Calculated properties

With r2SCAN, we obtain for a neutral Nb vacancy (site 2 of 2) in TaNb3N4 in P-6m2 (32-atom cell) a mean outward displacement of first-shell atoms from the defect site of 0.046 Å and a largest displacement of a host atom of 0.067 Å.
Calculations on a neutral Pb vacancy (site 2 of 2) in PbSiGe2 in P1, triclinic (32-atom supercell) with r2SCAN yield a mean outward displacement of first-shell atoms from the defect site of -0.475 Å and a largest displacement of a host atom of 0.618 Å.
Calculations on neutral antisite Ge on the Si sublattice (site 2 of 3) in ordered Ge0.125Si0.875 in R3, rhombohedral (32-atom supercell) with PBEsol yield a mean outward displacement of first-shell atoms from the defect site of 0.045 Å and a largest displacement of a host atom of 0.060 Å.
Calculations on a neutral O vacancy (site 4 of 4) in Ge3SiO8 in C2 (24-atom cell) with PBE yield a mean outward displacement of first-shell atoms from the defect site of -0.284 Å and a largest displacement of a host atom of 0.371 Å.
With PBEsol, we obtain for neutral antisite In on the Al sublattice in ordered Sc0.25In0.25Ga0.25Al0.25N in P2/m, monoclinic (32-atom supercell) a mean outward displacement of first-shell atoms from the defect site of 0.119 Å and a largest displacement of a host atom of 0.126 Å.
Calculations on a neutral O vacancy (site 2 of 2) in ordered Cs0.5Rb0.5Os2O6 in I-4m2, tetragonal (36-atom supercell) with PBEsol yield a mean outward displacement of first-shell atoms from the defect site of 0.199 Å and a largest displacement of a host atom of 0.282 Å.
Calculations on a neutral S-on-Te antisite (site 1 of 3) in WMoSTe3 in P3m1 (under +2.4% of biaxial strain in the (0001) plane (on the ordered crystal's own axes), 24-atom cell) with rev-vdW-DF2 yield a mean outward displacement of first-shell atoms from the defect site of -0.087 Å and a largest displacement of a host atom of 0.093 Å.
Calculations on a neutral O vacancy (next to 2 Ta) in barium nickel tantalate in P-3m1, trigonal (30-atom supercell) with PBEsol yield a mean outward displacement of first-shell atoms from the defect site of 0.044 Å and a largest displacement of a host atom of 0.097 Å.
Calculations on a neutral Zr vacancy in ordered Hf0.5Zr0.5SeTe in Pm, monoclinic (24-atom supercell) with PBE+D3(BJ) yield a mean outward displacement of first-shell atoms from the defect site of -0.044 Å and a largest displacement of a host atom of 0.158 Å.
Calculations on neutral antisite C on the N sublattice in MoCrCN in P-6m2, hexagonal (32-atom supercell) with PBEsol yield a mean outward displacement of first-shell atoms from the defect site of 0.002 Å and a largest displacement of a host atom of 0.013 Å.
Calculations on a neutral O vacancy in Ag3LiO2 in Ibam, orthorhombic (24-atom supercell) with PBE yield a mean outward displacement of first-shell atoms from the defect site of 0.008 Å and a largest displacement of a host atom of 0.327 Å.
Calculations on a neutral Cl vacancy (site 6 of 7) in Ba4ICl7 in Pm (24-atom cell) with LDA yield a mean outward displacement of first-shell atoms from the defect site of -0.048 Å and a largest displacement of a host atom of 0.129 Å.
With PBE, we obtain for a neutral Si vacancy (site 2 of 2) in Hf2SnZrSi4O16 in Immm, orthorhombic (24-atom supercell) a mean outward displacement of first-shell atoms from the defect site of 0.303 Å and a largest displacement of a host atom of 0.633 Å.
With PBEsol, we obtain for a neutral Sn vacancy in ordered MgSn0.5Si0.5N2 in I-4, tetragonal (32-atom supercell) a mean outward displacement of first-shell atoms from the defect site of 0.251 Å and a largest displacement of a host atom of 0.251 Å.
With PBE, we obtain for a neutral Mo vacancy in WMoN2 in Pmm2 (32-atom cell) a mean outward displacement of first-shell atoms from the defect site of 0.036 Å and a largest displacement of a host atom of 0.098 Å.
Calculations on a neutral Li vacancy in LiPd in P-6m2 (36-atom cell) with PBEsol yield a mean outward displacement of first-shell atoms from the defect site of -0.047 Å and a largest displacement of a host atom of 0.094 Å.
With PBEsol, we obtain for a neutral O vacancy (next to 1 Nb and 1 Ti) in TiNbBa2O6 in P4/mmm, tetragonal (30-atom supercell) a mean outward displacement of first-shell atoms from the defect site of 0.057 Å and a largest displacement of a host atom of 0.069 Å.
Calculations on a neutral Ir vacancy (site 1 of 4) in AlIr in P3m1, trigonal (-3% biaxial strain in the (0001) plane, 32-atom supercell) with PBE yield a mean outward displacement of first-shell atoms from the defect site of -0.045 Å and a largest displacement of a host atom of 0.137 Å.
With LDA, we obtain for a neutral Ga vacancy (next to 2 As and 2 Sb) in ordered GaSb0.5As0.5 in P-4m2, tetragonal (24-atom supercell) a mean outward displacement of first-shell atoms from the defect site of -0.430 Å and a largest displacement of a host atom of 0.571 Å.
With r2SCAN, we obtain for a neutral Lu vacancy (site 2 of 2) in ordered LuTa0.5Nb0.5O4 in P2, monoclinic (24-atom supercell) a mean outward displacement of first-shell atoms from the defect site of 0.188 Å and a largest displacement of a host atom of 0.307 Å.
With r2SCAN, we obtain for neutral antisite Te on the Cu sublattice in Cu2Na2TeO6 in C2/m, monoclinic (33-atom supercell) a mean outward displacement of first-shell atoms from the defect site of 0.150 Å and a largest displacement of a host atom of 0.521 Å.
Calculations on neutral antisite S on the Sn sublattice (site 1 of 2) in Sn2TiS3Se3 in P3m1, trigonal (36-atom supercell) with PBE+D3(BJ) yield a mean outward displacement of first-shell atoms from the defect site of -0.085 Å and a largest displacement of a host atom of 0.095 Å.
Calculations on neutral antisite W on the Mo sublattice (site 1 of 2) in ordered W0.25Mo0.75N in P-3m1, trigonal (32-atom supercell) with LDA yield a mean outward displacement of first-shell atoms from the defect site of -0.012 Å and a largest displacement of a host atom of 0.013 Å.
Calculations on a neutral Zr vacancy in ZrN in P63/mmc (36-atom cell) with r2SCAN yield a mean outward displacement of first-shell atoms from the defect site of 0.116 Å and a largest displacement of a host atom of 0.119 Å.